* PaSe2Cl [P2_1/m]: optB86b-vdW density 6.97 g/cm³, energy above competing phases 7 meV/atom
* K6Cu6AlF21 [R-3]: r²SCAN formation energy -2.55 eV/atom
* Mn5O8 [C2/m]: r2SCAN+U net magnetic moment 0.00 μB/atom
* Li2SiTeO6 [P-31c]: r²SCAN density 4.51 g/cm³, energy above competing phases 18 meV/atom, cohesive energy 4.78 eV/atom
* V3Re3Os2B4 [P1], spin-restricted: r²SCAN density 14.33 g/cm³, cohesive energy 6.94 eV/atom, states at Fermi level 0.54 per eV per atom
* SiO2 [I41/amd]: r²SCAN density 1.65 g/cm³, energy above competing phases 21 meV/atom, cohesive energy 6.45 eV/atom; vs experiment: SiO2 (cristobalite): cohesive energy 1845 kJ/mol; SiO2 (phase not stated): density 2.65 g/cm³ (crystalline)
* Li3Zn2SbO6 [C2/m]: r2SCANh formation energy -1.89 eV/atom
* NbSeSCl2 [Cm]: r2SCAN+rVV10 net magnetic moment 0.00 μB/atom
* RbPrSe2 [P6_3/mmc]: PBE formation energy -1.73 eV/atom
* CrF2 [P21/c]: HSE06+D3 net magnetic moment 0.00 μB/atom
* TaNi6Ga [P4/mmm]: r²SCAN calculated band gap 0.00 eV
* Tl2ZnSiTe4 [I-42m]: r2SCAN+rVV10 density 6.95 g/cm³, cohesive energy 3.00 eV/atom